With r2SCAN+U, we obtain for fresnoite-type Tl2V3O8 a ΔE_f of -2.1 eV per atom.

Calculations on Na4Sn (space group I4/m, no. 87) with r²SCAN yield a ΔE_f of -0.2 eV per atom. As measured, Na4Sn (phase not stated) has a formation enthalpy of -21 kcal/mol, or -0.182 eV/atom (298 K).

With r²SCAN, we obtain for BaHfN2 (space group P4/nmm, no. 129) a ΔE_f of -1.6 eV per atom.

Calculations on In4Te3Se (space group P2/c) with r2SCAN+rVV10 yield a ΔE_f of -0.4 eV per atom.

Calculations on Al2SbAs (space group I-42d) with r2SCAN+rVV10 yield a ΔE_f of -0.4 eV per atom.

With r²SCAN, we obtain for Ta2Mo (space group P4/nmm, no. 129) a ΔE_f of -0.1 eV per atom.

With r²SCAN, we obtain for Sr2Ge3O8 (space group P63mc, no. 186) a ΔE_f of -2.1 eV per atom.

With r²SCAN, we obtain for CoNbO4 (space group C2/m) a ΔE_f of -2.2 eV per atom.

Calculations on HfNi3Ge2 (space group C2/m) with r²SCAN yield a ΔE_f of -0.5 eV per atom.

Calculations on CaZrSi2O7 (space group C2, no. 5) with r²SCAN yield a ΔE_f of -3.3 eV per atom.

Calculations on DyAgSe2 (space group P212121, no. 19) with r2SCANh yield a ΔE_f of -1.5 eV per atom.

Calculations on Ca7Sb3O2 (space group I4/mmm, no. 139) with vdW-DF-cx yield a ΔE_f of -1.7 eV per atom.

With HSE06+D3, we obtain for Mg2InPN4 (space group Pc, no. 7) a ΔE_f of -0.9 eV per atom.

With r²SCAN, we obtain for BeCdSn2As4 (space group I-4, no. 82) a ΔE_f of -0.2 eV per atom.

Calculations on FePd7 (space group I4/mmm, no. 139) with r2SCAN+rVV10 yield a ΔE_f of -0.1 eV per atom.

Calculations on HoIrSi3 (space group I4mm) with r²SCAN yield a ΔE_f of -0.8 eV per atom.